Computed values

AlB$_6$BiO$_{18}$Sr$_6$ (R$\bar{3}$) by r2SCAN => mean Bader basin volume (Sr) 16.4 Å³, mean Bader basin volume (Bi) 17.1 Å³, mean Bader basin volume (Al) 3.2 Å³, mean Bader basin volume (B) 1.6 Å³, mean Bader basin volume (O) 14.8 Å³
Ti2PtC (R-3m) by r2SCAN => mean Bader basin volume (Ti) 8.9 Å³, mean Bader basin volume (Pt) 22.2 Å³, mean Bader basin volume (C) 12.3 Å³
TbZnB5O10 (P21/c) by r2SCAN => mean Bader basin volume (Tb) 13.4 Å³, mean Bader basin volume (Zn) 9.3 Å³, mean Bader basin volume (B) 1.3 Å³, mean Bader basin volume (O) 12.3 Å³
HfZrCN (R3m) by r2SCAN => mean Bader basin volume (Hf) 11.1 Å³, mean Bader basin volume (Zr) 11.4 Å³, mean Bader basin volume (C) 13.9 Å³, mean Bader basin volume (N) 12.9 Å³
Cu$_2$Na$_2$S$_4$Zr (C2/m) by r2SCAN => mean Bader basin volume (Na) 9.5 Å³, mean Bader basin volume (Cu) 12.4 Å³, mean Bader basin volume (Zr) 12.4 Å³, mean Bader basin volume (S) 27.5 Å³
Pt2AgZn2 (P4/mbm) by r2SCAN => mean Bader basin volume (Pt) 19.2 Å³, mean Bader basin volume (Ag) 17.3 Å³, mean Bader basin volume (Zn) 11.0 Å³
NaCd2AlSe4 (I-42m) by r²SCAN+rVV10 => mean Bader basin volume (Na) 10.3 Å³, mean Bader basin volume (Cd) 22.3 Å³, mean Bader basin volume (Al) 6.1 Å³, mean Bader basin volume (Se) 39.0 Å³
BaCuZn (P$\bar{6}$m2) by r2SCAN => mean Bader basin volume (Ba) 29.2 Å³, mean Bader basin volume (Cu) 24.9 Å³, mean Bader basin volume (Zn) 24.9 Å³
AgCoZn$_6$ (P4/mmm) by r2SCAN => mean Bader basin volume (Co) 13.3 Å³, mean Bader basin volume (Ag) 17.3 Å³, mean Bader basin volume (Zn) 13.2 Å³
C16H17NO2S (P-1) by r²SCAN+rVV10 => mean Bader basin volume (C) 10.3 Å³, mean Bader basin volume (H) 6.1 Å³, mean Bader basin volume (O) 17.9 Å³, mean Bader basin volume (N) 13.5 Å³, mean Bader basin volume (S) 5.5 Å³
AcAgMo$_2$O$_8$ (P$\bar{3}$m1) by r2SCAN => mean Bader basin volume (Ag) 19.1 Å³, mean Bader basin volume (Ac) 23.7 Å³, mean Bader basin volume (Mo) 11.2 Å³, mean Bader basin volume (O) 18.1 Å³
Mg3HfNi8 (R3m) by r2SCAN => mean Bader basin volume (Mg) 5.6 Å³, mean Bader basin volume (Hf) 14.2 Å³, mean Bader basin volume (Ni) 15.5 Å³
tavorite F$_2$FeLi$_2$O$_8$P$_2$V by r²SCAN+U => mean Bader basin volume (Li) 3.2 Å³, mean Bader basin volume (Fe) 7.3 Å³, mean Bader basin volume (V) 7.8 Å³, mean Bader basin volume (P) 2.8 Å³, mean Bader basin volume (O) 15.1 Å³, mean Bader basin volume (F) 13.1 Å³
BiS$_2$Y$_3$ (P$\bar{3}$m1) by r2SCAN => mean Bader basin volume (Y) 16.2 Å³, mean Bader basin volume (Bi) 40.2 Å³, mean Bader basin volume (S) 28.4 Å³
AlLaMg (P$\bar{6}$2m) by r2SCAN => mean Bader basin volume (La) 26.9 Å³, mean Bader basin volume (Mg) 10.2 Å³, mean Bader basin volume (Al) 43.5 Å³
Cu$_2$Pt (C2/m) by r2SCAN => mean Bader basin volume (Pt) 17.4 Å³, mean Bader basin volume (Cu) 10.6 Å³
CsRbPuBr6 (Cc) by r²SCAN+U => mean Bader basin volume (Cs) 39.6 Å³, mean Bader basin volume (Rb) 32.2 Å³, mean Bader basin volume (Pu) 19.0 Å³, mean Bader basin volume (Br) 41.3 Å³
Cu$_2$Pd$_6$Sn (C2/m) by r2SCAN => mean Bader basin volume (Pd) 15.7 Å³, mean Bader basin volume (Cu) 11.5 Å³, mean Bader basin volume (Sn) 15.2 Å³
Zr6AgBi (Fmmm) by r2SCAN => mean Bader basin volume (Zr) 20.8 Å³, mean Bader basin volume (Ag) 24.6 Å³, mean Bader basin volume (Bi) 30.4 Å³
SrAg3Cd2 (P6/mmm) by r2SCAN => mean Bader basin volume (Sr) 21.1 Å³, mean Bader basin volume (Ag) 23.9 Å³, mean Bader basin volume (Cd) 22.2 Å³
CdNp$_2$Rb$_2$Se$_6$ (C2/m) by r²SCAN+rVV10 => mean Bader basin volume (Rb) 29.2 Å³, mean Bader basin volume (Cd) 18.7 Å³, mean Bader basin volume (Np) 20.3 Å³, mean Bader basin volume (Se) 37.3 Å³
BNbS (R$\bar{3}$m) by r²SCAN+rVV10 => mean Bader basin volume (Nb) 11.6 Å³, mean Bader basin volume (B) 8.7 Å³, mean Bader basin volume (S) 22.0 Å³
GePd$_4$Sc$_2$Si (Amm2) by r2SCAN => mean Bader basin volume (Sc) 10.9 Å³, mean Bader basin volume (Pd) 19.8 Å³, mean Bader basin volume (Ge) 15.4 Å³, mean Bader basin volume (Si) 13.4 Å³
AgCa$_3$In$_3$ (C2/m) by r2SCAN => mean Bader basin volume (Ca) 16.2 Å³, mean Bader basin volume (Ag) 30.0 Å³, mean Bader basin volume (In) 39.4 Å³
Cu$_2$La$_2$Zn (Cmmm) by r2SCAN => mean Bader basin volume (La) 24.1 Å³, mean Bader basin volume (Cu) 19.9 Å³, mean Bader basin volume (Zn) 26.4 Å³
tetragonal BaNi$_2$P$_4$ by r2SCAN => mean Bader basin volume (Ba) 23.9 Å³, mean Bader basin volume (Ni) 13.3 Å³, mean Bader basin volume (P) 18.1 Å³
GaPdZr$_6$ (Pm$\bar{3}$) by r2SCAN => mean Bader basin volume (Zr) 18.7 Å³, mean Bader basin volume (Pd) 27.1 Å³, mean Bader basin volume (Ga) 25.1 Å³
CuFe2H2As2O10 (P-1) by r²SCAN+U => mean Bader basin volume (Cu) 9.3 Å³, mean Bader basin volume (Fe) 8.0 Å³, mean Bader basin volume (H) 1.8 Å³, mean Bader basin volume (As) 7.8 Å³, mean Bader basin volume (O) 14.3 Å³
CdLi$_2$O$_4$Si (Pmn2$_1$) by r2SCAN => mean Bader basin volume (Li) 3.0 Å³, mean Bader basin volume (Cd) 16.1 Å³, mean Bader basin volume (Si) 2.8 Å³, mean Bader basin volume (O) 15.6 Å³
Zr2MnCoIr2Al2 (P-4m2) by r2SCAN => mean Bader basin volume (Zr) 12.5 Å³, mean Bader basin volume (Mn) 14.1 Å³, mean Bader basin volume (Co) 14.8 Å³, mean Bader basin volume (Ir) 27.4 Å³, mean Bader basin volume (Al) 8.0 Å³
C15H17NO (P21) by r²SCAN+rVV10 => mean Bader basin volume (C) 10.0 Å³, mean Bader basin volume (H) 6.6 Å³, mean Bader basin volume (O) 19.3 Å³, mean Bader basin volume (N) 10.5 Å³
GeNbNi (I4/mmm) by r2SCAN => mean Bader basin volume (Nb) 14.9 Å³, mean Bader basin volume (Ni) 11.7 Å³, mean Bader basin volume (Ge) 16.2 Å³